DFT results

LiRhO₂(0001) [R3̄m]/HfO₂(111) [Fm3̄m] interface by r2SCAN+rVV10 → ideal work of separation (W_sep) 0.64 J/m2, d_min (film–substrate) 1.98 Å, potential step due to the interface dipole -0.32 eV
IrGe(001) [Pnma] on a CaMoO₄(001) [I4₁/a] substrate by r2SCAN+rVV10 with HSE06 band edges (remark: this method failed a lab check: a barrier's change between two metals on one substrate) → ΦBn 0.60 eV, ΦBp 4.22 eV
Mo in Ni at 400 K by r²SCAN → ΔG_seg (bulk → GB) -0.249 eV, segregation energy at the most favourable site -0.337 eV, excess volume per solute atom 5.105 Å3
Hf₂Te(001) [C2/m]/HfS₂(0001) [P3̄m1] interface by r2SCAN+rVV10 (remark: this method failed a lab check: work of separation) → ideal work of separation (W_sep) 0.77 J/m2
W₀.₂₅Mo₀.₇₅Te₂/WS₂ bilayer by HSE06 with r2SCAN's spin-orbit shift → calculated energy gap of WS₂ 2.044 eV, calculated energy gap of W0.25Mo0.75Te2 1.328 eV
Ag(001) on a corundum-type Ga₂O₃(112̄0) substrate by r2SCAN+rVV10 (remark: this method failed a lab check: a work of adhesion's change between two substrates) → separation work 1.07 J/m2, work of adhesion (capped at twice the metal surface energy) 1.07 J/m2, equilibrium contact angle 100 degrees
Hf in place of Si at the interface of SiO2 on Si(001), abrupt model, 0.42×10¹⁴ per cm² by r²SCAN (remark: an idealized interface; this method failed its lab check) → E_seg (from bulk Si) -3.85 eV, dopant-induced potential step at the SiO₂/Si interface (positive when SiO₂ bands rise relative to Si) -0.09 eV
crystalline Pd deposited on a-HfO₂, interfacial oxygen 7 nm⁻² by r2SCAN with HSE06 band edges (remark: a learned potential made the glass; doubtful) → ΦBp 1.574 eV